Q: What does DFT-r2SCAN give for Sc$_5$Zr$_5$Sn$_6$ (space group Amm2)?
A: The Sc–Sn nearest-neighbor distance is 2.87 angstrom, the Zr–Sn nearest-neighbor distance is 2.89 angstrom and the smallest scandium–scandium separation d$_{min}$ is 2.94 angstrom.

Task: estimate the DFT-r2SCAN result for Ti3RuPd4 (space group P4/mmm).
Answer: E$_{form}$ -0.67 eV atom⁻¹

Task: estimate the DFT-HSE06 result for Fr$_2$RbHgF$_6$ (space group Fm-3m).
Answer: calculated smallest valence-to-conduction band separation at the same k-point 1.22 eV

Q: What does r²SCAN+rVV10 give for BaMnSiSe$_4$ (space group P2$_1$/m)?
A: The band-gap shift per unit pressure is 22.7 meV/GPa, the calculated slope of E$_g$ versus the natural logarithm of volume is -0.79 eV, the calculated dE_g^dir/d ln V is -0.26 eV, the logarithmic derivative of the magnetic moment with respect to volume is 0.07 and the bulk modulus under hydrostatic loading is 34.8 GPa.

Task: estimate the r²SCAN+rVV10 result for K$_2$Tl$_3$GaBr$_6$ (space group C2/m).
Answer: conduction-band effective mass 0.45 m_e

Task: estimate the DFT-r2SCAN result for CuGaZrSe$_3$ (space group Cmcm).
Answer: m$_h$* along a 0.33 m_e, m$_h$* (∥ b) 0.63 m_e and effective mass of holes in the c direction 0.74 m_e

Q: What does DFT-r2SCAN give for Sc$_4$W$_2$Ga$_3$C$_3$ (space group C2/c)?
A: The volume per atom is 15.2 Å3/atom.

Task: estimate the DFT-r2SCAN result for CaMg$_5$In$_2$ (space group Immm).
Answer: In quadrupolar coupling constant C$_Q$ (absolute value) 235 MHz and position of the highest-frequency peak in the indium NQR spectrum 39.2 MHz